DFT results

orthorhombic Li2VAlO4 (Pmmn, no. 59), neutral Li vacancy, cell size N_atoms = 32; PBE0 (remark: doubtful); calculated widest gap near the Fermi level 2.150 eV